First-principles data

DFT-HSE06 run on quartz (SiO2) [P3221], pair made of a Ge-for-Si substitution and a N-for-O substitution (GeSi–NO), charge 0, spin 1/2, about C1 symmetry, nucleus: Si with 3 O at 1.60 to 1.61 Å and 1 N at 1.71 Å, 1.71 Å from the atom with the most spin (remark: the isotropic part lacks core polarization) finished: principal ²⁹Si hyperfine value (smallest in size) = 37.1 MHz, principal ²⁹Si hyperfine value (middle in size) = 37.8 MHz, principal ²⁹Si hyperfine value (largest in size) = 39.5 MHz
optB88-vdW//rev-vdW-DF2 run on orthorhombic Ta3O8 [Pmma] (remark: open d shells are described poorly without a U; only collinear orders in a small cell were searched) finished: net magnetic moment per formula unit = 0.83 μB, largest atomic moment = 0.18 μB
scalar-relativistic LDA run on isolated N⁰–Sr⁰ atom pair, lowest state found, E(AB) − E(A) − E(B) (remark: not checked against measurements) finished: interaction energy (0.15 Å apart) = 8879.1 eV, interaction energy (0.2 Å apart) = 5161.8 eV, interaction energy (0.25 Å apart) = 3340.1 eV, interaction energy (0.3 Å apart) = 2225.7 eV, interaction energy (0.35 Å apart) = 1521.9 eV, interaction energy (0.4 Å apart) = 1071.3 eV
ωB97M-V//r²SCAN+rVV10 run on H/Si(001)-(2×1) with one subsurface C atom under the active site, reaction BH3(g) + H* → BH2* + H2(g) (exchange with a surface group; the two bonds swap partners) at a surface Si atom, 2.36 nm² surface cell (remark: not checked against measurements) finished: reaction energy (from the separated reactants to the separated products) = -0.11 eV, reaction energy (from the separated reactants to the adsorbed products, before desorption) = -0.12 eV, desorption energy of the gaseous product = 0.00 eV
a collision-limit estimate on PBE0-D3(BJ) run on gas-phase reaction Ni(Me-amd)2 → Ni(Me-amd) + Me-amd, Me-amd: N,N'-dimethylacetamidinato (remark: not checked against measurements) finished: log10 of an upper bound on the high-pressure rate constant in s⁻¹ (200 °C) = -17.0, log10 of an upper bound on the high-pressure rate constant in s⁻¹ (300 °C) = -10.3, log10 of an upper bound on the high-pressure rate constant in s⁻¹ (400 °C) = -5.6
DFT-r2SCAN run on wurtzite-structure ZnO containing 25 at.% lithium and 25 at.% gallium relative to total cations, 0 GPa, Zn24Li12Ga12O48 quasirandom supercell, single configuration (remark: not checked against measurements) finished: lattice constant a = 3.198 Å, lattice constant c = 5.117 Å
PBEsol + Boltzmann transport with a constant mean free path run on hexagonal CaGaSn [P63/mmc], r2SCAN-relaxed structure (remark: the same calculation in r2SCAN missed its lab check; a component's sign depends on the scattering that is assumed) finished: ordinary weak-field Hall coefficient at 295 K (negative if electron-like) (field along a) = -29.8 ×10⁻¹⁰ m³/C, ordinary weak-field Hall coefficient at 295 K (negative if electron-like) (field along c) = -27.1 ×10⁻¹⁰ m³/C, ordinary weak-field Hall coefficient at 295 K (negative if electron-like) (averaged over directions) = -28.9 ×10⁻¹⁰ m³/C
DFT-HSE06 run on c-Si, pair made of a substitutional In atom and interstitial Fe (In_{Si}–Fe_{i}), charge +1, spin 2, about Cs symmetry, nucleus: Si with 3 Si at 2.34 to 2.38 Å, 1 Fe at 2.41 Å and 1 In at 2.65 Å, 2.41 Å from the atom with the most spin, mean of 2 alike finished: net spin on the atom (in its Voronoi cell) = 0.136 electrons, net s spin on the atom (in its PAW sphere) = 0.002 electrons, net p spin on the atom (in its PAW sphere) = 0.052 electrons
ωB97X-D3(BJ) run on transition state for the gas-phase ligand-exchange reaction MoCl5 + Zn(C2H5)2 → Mo(C2H5)Cl4 + Zn(C2H5)Cl, S = 1/2 pathway finished: magnitude of the imaginary frequency = 69 cm-1, total Hirshfeld charge on the first reactant's atoms = 0.12 e, net spin population on the first reactant's atoms = 0.99
r²SCAN ΔSCF on r²SCAN+rVV10 geometries run on bare Ir(111) surface, N atom (bonded to H and 2 C, and to Ir of the surface) of intact adsorbed pyrrole, adsorbed at a surface density of 0.98 × 10¹⁴ per cm² (remark: its lab check passed, but had no case like this) finished: core-level N 1s binding energy (from the Fermi level, calibrated to one measured line) = 400.26 eV
scalar-relativistic PBE0 run on isolated K⁰–Rh⁰ atom pair, lowest-energy state found, separate α and β spatial orbitals (remark: unlike r2SCAN's) finished: net number of unpaired spins (0.4 Å apart) = 0.00
DFT-r2SCAN run on amorphous indium gallium zinc oxide with an atomic ratio of In:Ga:Zn = 1:3:2, O atom (bonded to 1 In, 1 Ga and 1 Zn; 2.52 Å from the defect) at an O vacancy holding one H (charge -1; as H on metal; the missing O was bonded to 1 In, 1 Ga and 2 Zn; nearest metals Ga at 1.5 Å, Zn at 1.9 Å, Zn at 2.6 Å, In at 2.7 Å and Ga at 3.6 Å) (remark: such values missed their lab check; a learned potential made the glass; it may ionize in a larger cell; metals trap two of the electrons, and in HSE06 such forms are almost never as stable as charge +1) finished: quadrupole coupling C_Q of ¹⁷O = 5.47 MHz, field-gradient asymmetry η = 0.27
RPBE//rev-vdW-DF2 run on reaction 10 TaN(s) + N2H4(g) → 2 Ta5N6(s) + 2 H2(g) (remark: not checked against measurements) finished: electronic reaction energy = -1.18 eV, reaction free energy with each gas at 1 bar (200 °C) = -2.27 eV, reaction free energy with each gas at 1 bar (300 °C) = -2.39 eV, reaction free energy with each gas at 1 bar (400 °C) = -2.51 eV
HSE06 (partly with r²SCAN force constants) + T-matrix and Boltzmann transport run on bixbyite In2O3 [Ia-3], Al-for-In substitution (AlIn), In site with S6 symmetry, charge state +2, free-carrier scattering neglected, defect concentration 1 × 10²⁰ cm⁻³ (remark: the same calculation in r2SCAN missed its lab check on dopants that give free carriers; rough, as an atom is too loosely held to be harmonic) finished: mean phonon-defect scattering rate from the mass change alone (0.5 THz) = 0.0084 ns⁻¹, mean phonon-defect scattering rate from the mass change alone (1 THz) = 0.13 ns⁻¹, mean phonon-defect scattering rate from the mass change alone (1.5 THz) = 0.60 ns⁻¹, mean phonon-defect scattering rate from the mass change alone (2 THz) = 1.9 ns⁻¹, mean phonon-defect scattering rate from the mass change alone (3 THz) = 15 ns⁻¹, mean phonon-defect scattering rate from the mass change alone (4 THz) = 26 ns⁻¹
LAK + Boltzmann transport with a constant mean free path run on filled skutterudite BaPt4Ge12, r2SCAN-relaxed structure (remark: the same calculation in r2SCAN missed its lab check) finished: apparent carrier density from the size of the mean Hall coefficient at 295 K = 1.21 ×10²² cm⁻³, Hall mobility at 295 K per nm of mean free path = 2.68 cm²/(V s)
DFT-HSE06 run on beta-Ga2O3 [C2/m], pair made of a N-for-O substitution and a N-for-O substitution (NO–NO), charge -1, spin 1/2, on the O site with 3 Ga at a mean 1.87 Å and the O site with 3 Ga at a mean 1.87 Å, about C2h symmetry, nucleus: Ga with 1 N at 1.85 Å and 3 O at 1.85 to 1.88 Å, 1.85 Å from the atom with the most spin, mean of 4 alike (remark: this charge is never the stable one) finished: quadrupole coupling eQVzz/h of ⁶⁹Ga = -27.5 MHz, field-gradient asymmetry η = 0.59, net spin on the atom (in its Voronoi cell) = -0.001 electrons, net s spin on the atom (in its PAW sphere) = -0.004 electrons, net p spin on the atom (in its PAW sphere) = -0.004 electrons, net d spin on the atom (in its PAW sphere) = 0.005 electrons
r²SCAN on r²SCAN+rVV10 geometries run on 2H-WS2 (space group P63/mmc) doped with 2.3×10²¹ cm⁻³ bromine occupying 6.25% of the sulfur sites, layered bulk, neutral dopants in a periodic supercell, undoped r2SCAN+rVV10 lattice parameters, without SOC (remark: not checked against measurements) finished: dopant scattering potential for electrons (rms matrix element times cell volume, between states 1.14 Å⁻¹ apart and 0.01 eV from the band edge) = 44 eV Å³
r²SCAN+rVV10 run on Nb(110) with 3.3 F per nm² on its terrace, etch step *NbF3 + *F → NbF4(g) (the Nb is an adatom, and takes F from the terrace), 1.23 nm² cell finished: Bader charge of the reacting F atom at the transition state = -0.80 e
DD-RSH-CAM run on ferroelectric orthorhombic ZrO2, vanadium-for-Zr substitution (remark: less sure for a partly filled d or f shell; a charge may not be stable; the carriers may be the host's own; this method missed its lab check) finished: transition level above valence band (-2/-3) = 6.24 eV, transition level below conduction band (-2/-3) = 0.23 eV
r²SCAN+rVV10//rev-vdW-DF2 run on the reaction CHOH* → COH* + H* on Ru/Si-terminated CsCl-type RuSi(110) (remark: the same calculation in rev-vdW-DF2 missed its lab check) finished: activation barrier from the adsorbed reactant = 0.62 eV
r²SCAN+rVV10//rev-vdW-DF2 run on reaction 4 Zn(C2H5)2(g) + 2 MoOCl3(g) → Mo(s) + MoO2Cl2(g) + 4 Zn(C2H5)Cl(g) + 4 C2H4(g) + 2 H2(g) (remark: this method missed its lab check, putting depositions too far uphill) finished: electronic reaction energy = 0.35 eV, reaction free energy with each gas at 1 bar (200 °C) = -3.13 eV, reaction free energy with each gas at 1 bar (300 °C) = -3.74 eV, reaction free energy with each gas at 1 bar (400 °C) = -4.34 eV
DFT-HSE06 run on ferroelectric orthorhombic HfO2, F-for-O substitution (FO), global-minimum configuration found for each charge state (remark: not checked against measurements) finished: lowest principal value of the elastic dipole (positive if it expands the crystal) (charge +1, Fermi level at the valence band top) = -2.9 eV, middle principal value of the elastic dipole (positive if it expands the crystal) (charge +1, Fermi level at the valence band top) = 1.8 eV, highest principal value of the elastic dipole (positive if it expands the crystal) (charge +1, Fermi level at the valence band top) = 3.6 eV
DFT-r2SCAN run on Ti at the Σ9 (111)/(-1-15)[1-10] asymmetric tilt grain boundary in fcc Cu, substituting for Cu 3.4 Å from the boundary plane, one solute atom per 1.00 nm² (remark: this method missed its lab check) finished: segregation energy from a substitutional site in bulk Cu (negative if bound) = -0.12 eV
HSE06 on r²SCAN geometries run on amorphous indium gallium zinc oxide with an atomic ratio of In:Ga:Zn = 2:2:1, O atom (bonded to 4 In at 2.11 to 2.28 Å), defect-free, melt-quenched sample 2 (remark: such values missed their lab check; a learned potential made the glass) finished: quadrupole coupling C_Q of ¹⁷O = 1.91 MHz
r²SCAN on HSE06 geometries run on anatase TiO2 [I41/amd], Cu on Ti's site, charge 0, spin 3/2, about C2v symmetry, nucleus: O with 1 Cu at 2.02 Å and 2 Ti at 2.10 Å, 2.02 Å from the atom with the most spin (remark: a lower, rearranged state exists; in a test radical the isotropic part was over 25% off the all-electron value) finished: isotropic ¹⁷O hyperfine coupling a = -46.2 MHz, axial ¹⁷O hyperfine coupling b (A∥ = a + 2b) = -36.0 MHz
B3LYP-D4/C-PCM with no outer waters run on aqueous [AsCl2(OH)], trigonal pyramidal, singlet finished: shortest bond length from As to Cl = 2.237 Å, longest bond length from As to Cl = 2.271 Å, bond length from As to hydroxide = 1.794 Å
r²SCAN-D4//ωB97X-D3(BJ) run on gas-phase dissociative electron attachment e⁻ + TaCl4(OMe) → TaCl4⁻ + OCH3 (remark: not checked against measurements; a ground state's spin is unsure) finished: thermochemical threshold energy at 0 K = 2.32 eV
HSE06 on r²SCAN geometries run on amorphous Ga-Zn oxide (Ga:Zn = 1:5), O atom (bonded to 1 Ga and 3 Zn; 2.67 Å from the defect) at an O vacancy holding two H (charge +2; as one H on metal and a hydroxyl; the missing O was bonded to 4 Zn; nearest metals Zn at 2.1 Å, Zn at 2.2 Å, Zn at 2.3 Å, Zn at 2.8 Å and Zn at 3.7 Å) (remark: such values missed their lab check; a learned potential made the glass) finished: quadrupole coupling C_Q of ¹⁷O = 2.47 MHz
DFT-r2SCAN run on sodium in place of an titanium atom in amorphous Ti42C17N41, averaged over sites (remark: a learned potential made the glass) finished: Bader charge of Na = 0.81 e, Bader volume of Na = 6.7 Å³, magnetic moment of Na = 0.0 μB, distance from Na to its nearest atom = 2.16 Å
DD-PBE0 + transition-state theory with r²SCAN prefactors run on O vacancy that has trapped two H in amorphous In–Ga oxide of composition In:Ga = 1:2, averaged over sites (remark: a learned potential made the glass; not checked against measurements) finished: log10 of the lowest-barrier hop's rate per second (charge 0, H moves among the metals, at 100 °C) = 0.9, log10 of the lowest-barrier hop's rate per second (charge 0, H moves among the metals, at 250 °C) = 4.4, log10 of the lowest-barrier hop's rate per second (charge 0, H moves among the metals, at 400 °C) = 6.3
ωB97X-D3(BJ) run on gas-phase reaction Hf(CH3O)(MeCp)2(CH3) + cyclo[NHSiH2NHSiH2] → Hf(cyclo[NSiH2NHSiH2])(CH3O)(MeCp)2 + CH4, second reactant: a molecular model of a silazane ring of two Si; surface modeled: silicon nitride (remark: a structure keeps a stray imaginary mode) finished: reaction entropy at 298 K and 1 bar = -44.3 J/(mol K), zero-point contribution to the reaction enthalpy = 0.3 kJ/mol
r²SCAN-D4//ωB97X-D3(BJ) run on gas-phase dissociative electron attachment e⁻ + SH(OEt) → SH + OEt⁻ (remark: not checked against measurements) finished: thermochemical threshold energy at 0 K = 0.80 eV